## Ba₂Ag₂HfSe₅ (space group C2/m)
r²SCAN+rVV10 results
hydrostatic pressure coefficient of the energy gap: -39.6 meV/GPa
calculated ∂E_g/∂(ln V): 2.25 eV
calculated volume deformation potential of the minimum direct band gap: 1.23 eV
incompressibility K: 56.8 GPa